Simulation summary

1. Ti2Mo2Ru (R-3m): r2SCAN total magnetic moment per atom 0.0 μ_B/atom